Formula & Symmetry & System & Method & Remark & Surface energy [J/m^2] \\
\hline
FrNaH₂ (100) surface & P4/nmm, #129 & thickness t = 4.5 Å & HSE06 hybrid DFT & - & 0.2 \\
Y3Ag2Al & P-3m1 & (10-10) surface, 8.7 Å film & PET-OMat-S (machine-learned potential) & - & 1.0 \\
ThCrS₃ (100) surface & Pnma, #62 & thickness t = 7.1 Å & r2SCAN meta-GGA & not the ground state; doubtful: the cells may differ in a second way, such as a distortion that only some of them made, so their differences needn't come from the stated change & 0.8 \\
Sr2AgZn & P4/mmm & (110) surface, 8.2 Å film & HSE06 hybrid DFT & doubtful: it includes the strain energy of another functional's geometry & 0.5 \\
MgBeZn2Te4 & P3m1 & (11-20) surface, 10.6 Å film & HSE06 hybrid DFT & - & 0.2 \\
Sc₆Ga₂N (111) surface & Fm3̄m, #225 & thickness t = 10.0 Å & DFT (PBEsol) & - & 1.4 \\
In₃Al₂P₃Sb₂ (112̄0) surface & R3m, #160 & thickness t = 6.3 Å & AM05 & doubtful: it includes the strain energy of another functional's geometry & 0.6 \\
Ti₂V₂Ir (101) surface & I4/mmm, #139 & thickness t = 11.9 Å & DFT (PBEsol) & - & 2.7 \\